Si/Si0.21875Ge0.71875Sn0.0625 grown on Ge0.99Sn0.01(001) was studied in HSE06 + spin-orbit coupling, where its Ec(Si0.21875Ge0.71875Sn0.0625) - Ec(Si) equals 0.821 eV, its Ev(Si) - Ev(Si0.21875Ge0.71875Sn0.0625) equals -0.409 eV, its calculated band gap Eg of Si equals 0.442 eV and its calculated band gap Eg of Si0.21875Ge0.71875Sn0.0625 equals 0.854 eV.
Within HSE06 + spin-orbit coupling, In0.5625Al0.125Ga0.3125As/In0.4375Al0.5625As0.9375Sb0.0625 grown on InP(001) is found to have an Ec(In0.4375Al0.5625As0.9375Sb0.0625) - Ec(In0.5625Al0.125Ga0.3125As) of 0.482 eV, an Ev(In0.5625Al0.125Ga0.3125As) - Ev(In0.4375Al0.5625As0.9375Sb0.0625) of 0.121 eV, a calculated band gap Eg of In0.5625Al0.125Ga0.3125As of 0.771 eV and a calculated band gap Eg of In0.4375Al0.5625As0.9375Sb0.0625 of 1.37 eV.
MgSe/AlPSb (Sb fraction 0.625) grown on AlAs0.625Sb0.375(110) was studied in HSE06 + spin-orbit coupling (remark: this method failed a lab check: barrier for electrons), where its Ec(AlP0.375Sb0.625) - Ec(MgSe) equals -0.0667 eV.
SiGe (Ge fraction 0.875)/SiGe (Ge fraction 0.59375) grown on Si0.375Ge0.625(001) was studied in HSE06 + spin-orbit coupling, where its Ec(Si0.40625Ge0.59375) - Ec(Si0.125Ge0.875) equals -0.185 eV, its Ev(Si0.125Ge0.875) - Ev(Si0.40625Ge0.59375) equals 0.282 eV, its calculated band gap Eg of Si0.125Ge0.875 equals 0.834 eV and its calculated band gap Eg of Si0.40625Ge0.59375 equals 0.931 eV.
Within HSE06 + spin-orbit coupling, GaAsSb (Sb fraction 0.5)/AlAs grown on In0.045Ga0.955As(110) is found to have an Ec(AlAs) - Ec(GaAs0.5Sb0.5) of 0.0540 eV, an Ev(GaAs0.5Sb0.5) - Ev(AlAs) of 1.24 eV, a calculated band gap Eg of GaAs0.5Sb0.5 of 0.701 eV and a calculated band gap Eg of AlAs of 1.99 eV.
Within HSE06 + spin-orbit coupling, InGaAs (In fraction 0.375)/InAlP (In fraction 0.4375) grown on In0.25Ga0.75As(001) is found to have an Ec(In0.4375Al0.5625P) - Ec(In0.375Ga0.625As) of 0.463 eV, an Ev(In0.375Ga0.625As) - Ev(In0.4375Al0.5625P) of 0.741 eV, a calculated band gap Eg of In0.375Ga0.625As of 0.770 eV and a calculated band gap Eg of In0.4375Al0.5625P of 1.97 eV.
SiGe (Ge fraction 0.59375)/SiSn (Sn fraction 0.0625) grown on Si(001) was studied in HSE06 + spin-orbit coupling, where its Ec(Si0.9375Sn0.0625) - Ec(Si0.40625Ge0.59375) equals -0.233 eV, its Ev(Si0.40625Ge0.59375) - Ev(Si0.9375Sn0.0625) equals 0.366 eV, its calculated band gap Eg of Si0.40625Ge0.59375 equals 0.713 eV and its calculated band gap Eg of Si0.9375Sn0.0625 equals 0.846 eV.
ZnCdSe (Zn fraction 0.5)/Cd0.1875Mg0.8125S0.5Se0.5 grown on Zn0.625Cd0.375Se(001) was studied in HSE06 + spin-orbit coupling, where its Ec(Cd0.1875Mg0.8125S0.5Se0.5) - Ec(Zn0.5Cd0.5Se) equals 0.671 eV, its Ev(Zn0.5Cd0.5Se) - Ev(Cd0.1875Mg0.8125S0.5Se0.5) equals 0.927 eV, its calculated band gap Eg of Zn0.5Cd0.5Se equals 1.74 eV and its calculated band gap Eg of Cd0.1875Mg0.8125S0.5Se0.5 equals 3.34 eV.
Within HSE06 + spin-orbit coupling, Zn0.125Mg0.875Se0.75Te0.25/ZnMgTe (Zn fraction 0.125) grown on CdSe0.75Te0.25(001) is found to have an Ec(Zn0.125Mg0.875Te) - Ec(Zn0.125Mg0.875Se0.75Te0.25) of 0.616 eV, an Ev(Zn0.125Mg0.875Se0.75Te0.25) - Ev(Zn0.125Mg0.875Te) of -0.412 eV, a calculated band gap Eg of Zn0.125Mg0.875Se0.75Te0.25 of 2.64 eV and a calculated band gap Eg of Zn0.125Mg0.875Te of 2.84 eV.
Within HSE06 + spin-orbit coupling, GaAs0.0625Sb0.9375/AlAs on Al0.4375Ga0.5625As0.5625Sb0.4375(110) is found to have an Ec(AlAs) - Ec(GaAs0.0625Sb0.9375) of 0.0760 eV, an Ev(GaAs0.0625Sb0.9375) - Ev(AlAs) of 1.36 eV, a calculated band gap Eg of GaAs0.0625Sb0.9375 of 0.388 eV and a calculated band gap Eg of AlAs of 1.82 eV.
In0.25Ga0.75As0.3125Sb0.6875/In0.25Al0.75As0.1875Sb0.8125 on InAs(001) was studied in HSE06 + spin-orbit coupling, where its Ec(In0.25Al0.75As0.1875Sb0.8125) - Ec(In0.25Ga0.75As0.3125Sb0.6875) equals 0.792 eV, its Ev(In0.25Ga0.75As0.3125Sb0.6875) - Ev(In0.25Al0.75As0.1875Sb0.8125) equals 0.252 eV, its calculated band gap Eg of In0.25Ga0.75As0.3125Sb0.6875 equals 0.336 eV and its calculated band gap Eg of In0.25Al0.75As0.1875Sb0.8125 equals 1.38 eV.
Within HSE06 + spin-orbit coupling, SiGe (Ge fraction 0.96875)/GaAsSb (Sb fraction 0.25) grown on Ge(110) (remark: this method failed a lab check: barrier for electrons) is found to have an Ec(GaAs0.75Sb0.25) - Ec(Si0.03125Ge0.96875) of 0.0572 eV.
Within HSE06 + spin-orbit coupling, GaAs/Zn0.75Cd0.25S0.4375Se0.5625 grown on GaAs(110) (remark: this method failed a lab check: barrier for electrons) is found to have an Ec(Zn0.75Cd0.25S0.4375Se0.5625) - Ec(GaAs) of -0.125 eV.
Within HSE06 + spin-orbit coupling, ZnTe/MgSeTe (Te fraction 0.375) grown on GaSb(110) is found to have an Ec(MgSe0.625Te0.375) - Ec(ZnTe) of -0.135 eV, an Ev(ZnTe) - Ev(MgSe0.625Te0.375) of 1.03 eV, a calculated band gap Eg of ZnTe of 1.95 eV and a calculated band gap Eg of MgSe0.625Te0.375 of 2.84 eV.
Within HSE06 + spin-orbit coupling, InGaAs (In fraction 0.375)/InGaP (In fraction 0.5625) grown on In0.125Ga0.875As(001) is found to have an Ec(In0.5625Ga0.4375P) - Ec(In0.375Ga0.625As) of 0.443 eV, an Ev(In0.375Ga0.625As) - Ev(In0.5625Ga0.4375P) of 0.547 eV, a calculated band gap Eg of In0.375Ga0.625As of 0.792 eV and a calculated band gap Eg of In0.5625Ga0.4375P of 1.78 eV.
Within a dielectric-dependent hybrid + spin-orbit coupling, NaSbO3/AgSbO3 grown on LSAT(001) (remark: this method failed a lab check: barrier for electrons) is found to have an Ec(AgSbO3) - Ec(NaSbO3) of -1.04 eV.
In0.875Ga0.125As0.4375P0.5625/InAlAs (In fraction 0.0625) grown on InP(001) was studied in HSE06 + spin-orbit coupling, where its Ec(In0.0625Al0.9375As) - Ec(In0.875Ga0.125As0.4375P0.5625) equals 0.586 eV, its Ev(In0.875Ga0.125As0.4375P0.5625) - Ev(In0.0625Al0.9375As) equals 0.135 eV, its calculated band gap Eg of In0.875Ga0.125As0.4375P0.5625 equals 0.939 eV and its calculated band gap Eg of In0.0625Al0.9375As equals 1.66 eV.
InGaAs (In fraction 0.3125)/In0.625Ga0.375As0.1875P0.8125 grown on In0.25Ga0.75As(001) was studied in HSE06 + spin-orbit coupling, where its Ec(In0.625Ga0.375As0.1875P0.8125) - Ec(In0.3125Ga0.6875As) equals 0.266 eV, its Ev(In0.3125Ga0.6875As) - Ev(In0.625Ga0.375As0.1875P0.8125) equals 0.373 eV, its calculated band gap Eg of In0.3125Ga0.6875As equals 0.809 eV and its calculated band gap Eg of In0.625Ga0.375As0.1875P0.8125 equals 1.45 eV.
Within HSE06 + spin-orbit coupling, ZnCdSe (Zn fraction 0.125)/ZnCdSe (Zn fraction 0.3125) grown on Zn0.25Cd0.75Se(001) is found to have an Ec(Zn0.3125Cd0.6875Se) - Ec(Zn0.125Cd0.875Se) of 0.109 eV, an Ev(Zn0.125Cd0.875Se) - Ev(Zn0.3125Cd0.6875Se) of 0.0102 eV, a calculated band gap Eg of Zn0.125Cd0.875Se of 1.44 eV and a calculated band gap Eg of Zn0.3125Cd0.6875Se of 1.56 eV.
InGaAs (In fraction 0.25)/InAlP (In fraction 0.5625) grown on In0.25Ga0.75As(001) was studied in HSE06 + spin-orbit coupling, where its Ec(In0.5625Al0.4375P) - Ec(In0.25Ga0.75As) equals 0.527 eV, its Ev(In0.25Ga0.75As) - Ev(In0.5625Al0.4375P) equals 0.669 eV, its calculated band gap Eg of In0.25Ga0.75As equals 0.883 eV and its calculated band gap Eg of In0.5625Al0.4375P equals 2.08 eV.
In0.375Ga0.625N/In0.1875Ga0.8125N on In0.375Ga0.625N(0001) was studied in HSE06 + spin-orbit coupling, where its Ec(In0.1875Ga0.8125N) - Ec(In0.375Ga0.625N) equals 0.313 eV, its calculated band gap Eg of In0.375Ga0.625N equals 1.87 eV and its calculated band gap Eg of In0.1875Ga0.8125N equals 2.29 eV.
Measurements on the interface of Ge with Si find a conduction band offset of 0.16 eV (Si's edge is the higher, average over several interfaces, amorphous or crystalline overlayers, photoemission). Measurements on the interface of Si with Ge find a valence band offset of 0.22 eV (Ge's edge is the higher, (100) face, pseudomorphic, strained Si on Ge substrate, X-ray photoelectron spectroscopy). Si/Ge grown on Si0.5625Ge0.4375(110) was studied in HSE06 + spin-orbit coupling, where its Ec(Ge) - Ec(Si) equals 0.379 eV, its Ev(Si) - Ev(Ge) equals -0.854 eV, its calculated band gap Eg of Si equals 0.995 eV and its calculated band gap Eg of Ge equals 0.520 eV.
Within HSE06 + spin-orbit coupling, Zn0.3125Cd0.6875Se/Zn0.5Mg0.5Te on CdSe(001) is found to have an Ec(Zn0.5Mg0.5Te) - Ec(Zn0.3125Cd0.6875Se) of 1.42 eV, an Ev(Zn0.3125Cd0.6875Se) - Ev(Zn0.5Mg0.5Te) of -0.454 eV, a calculated band gap Eg of Zn0.3125Cd0.6875Se of 1.46 eV and a calculated band gap Eg of Zn0.5Mg0.5Te of 2.42 eV.
Within HSE06 + spin-orbit coupling, InGaAs (In fraction 0.5)/In0.25Ga0.75As0.75Sb0.25 grown on InP(001) is found to have an Ec(In0.25Ga0.75As0.75Sb0.25) - Ec(In0.5Ga0.5As) of 0.145 eV, an Ev(In0.5Ga0.5As) - Ev(In0.25Ga0.75As0.75Sb0.25) of -0.263 eV, a calculated band gap Eg of In0.5Ga0.5As of 0.652 eV and a calculated band gap Eg of In0.25Ga0.75As0.75Sb0.25 of 0.534 eV.
Within HSE06 + spin-orbit coupling, ZnCdSe (Zn fraction 0.25)/MgSeTe (Te fraction 0.125) grown on Zn0.25Cd0.75Se(001) is found to have an Ec(MgSe0.875Te0.125) - Ec(Zn0.25Cd0.75Se) of 1.10 eV, an Ev(Zn0.25Cd0.75Se) - Ev(MgSe0.875Te0.125) of 0.446 eV, a calculated band gap Eg of Zn0.25Cd0.75Se of 1.54 eV and a calculated band gap Eg of MgSe0.875Te0.125 of 3.08 eV.
PbTiO3/NaTa0.5Sb0.5O3 on CaTiO3(001) was studied in a dielectric-dependent hybrid + spin-orbit coupling (remark: this method failed a lab check: barrier for electrons), where its Ec(NaTa0.5Sb0.5O3) - Ec(PbTiO3) equals 1.26 eV.
Within HSE06 + spin-orbit coupling, In0.375Ga0.625As0.8125Sb0.1875/AlAsSb (Sb fraction 0.75) grown on InP(001) is found to have an Ec(AlAs0.25Sb0.75) - Ec(In0.375Ga0.625As0.8125Sb0.1875) of 0.769 eV, an Ev(In0.375Ga0.625As0.8125Sb0.1875) - Ev(AlAs0.25Sb0.75) of -0.0108 eV, a calculated band gap Eg of In0.375Ga0.625As0.8125Sb0.1875 of 0.505 eV and a calculated band gap Eg of AlAs0.25Sb0.75 of 1.26 eV.
Si0.03125Ge0.96875/Si0.125Ge0.875 on Si0.375Ge0.625(001) was studied in HSE06 + spin-orbit coupling, where its Ec(Si0.125Ge0.875) - Ec(Si0.03125Ge0.96875) equals 0.00858 eV, its Ev(Si0.03125Ge0.96875) - Ev(Si0.125Ge0.875) equals 0.0969 eV, its calculated band gap Eg of Si0.03125Ge0.96875 equals 0.729 eV and its calculated band gap Eg of Si0.125Ge0.875 equals 0.834 eV.
Within HSE06 + spin-orbit coupling, InAlAs (In fraction 0.875)/AlSb grown on In0.875Al0.125As(001) is found to have an Ec(AlSb) - Ec(In0.875Al0.125As) of 1.12 eV, an Ev(In0.875Al0.125As) - Ev(AlSb) of -0.357 eV, a calculated band gap Eg of In0.875Al0.125As of 0.567 eV and a calculated band gap Eg of AlSb of 1.33 eV.
Within HSE06 + spin-orbit coupling, In0.625Al0.25Ga0.125As/In0.25Ga0.75As0.25Sb0.75 on InP(001) is found to have an Ec(In0.25Ga0.75As0.25Sb0.75) - Ec(In0.625Al0.25Ga0.125As) of 0.323 eV, an Ev(In0.625Al0.25Ga0.125As) - Ev(In0.25Ga0.75As0.25Sb0.75) of -0.844 eV, a calculated band gap Eg of In0.625Al0.25Ga0.125As of 0.924 eV and a calculated band gap Eg of In0.25Ga0.75As0.25Sb0.75 of 0.403 eV.
Ge0.875Sn0.125/Si0.875Sn0.125 on Si0.25Ge0.75(110) was studied in HSE06 + spin-orbit coupling, where its Ec(Si0.875Sn0.125) - Ec(Ge0.875Sn0.125) equals -0.0700 eV, its Ev(Ge0.875Sn0.125) - Ev(Si0.875Sn0.125) equals 0.772 eV, its calculated band gap Eg of Ge0.875Sn0.125 equals 0.142 eV and its calculated band gap Eg of Si0.875Sn0.125 equals 0.845 eV.
Within a dielectric-dependent hybrid + spin-orbit coupling, β-Al0.25Ga1.75O3/β-AlIn0.25Ga0.75O3 on β-AlIn0.25Ga0.75O3(010) is found to have an Ec(β-AlIn0.25Ga0.75O3) - Ec(β-Al0.25Ga1.75O3) of 0.355 eV, a calculated band gap Eg of β-Al0.25Ga1.75O3 of 5.32 eV and a calculated band gap Eg of β-AlIn0.25Ga0.75O3 of 5.80 eV.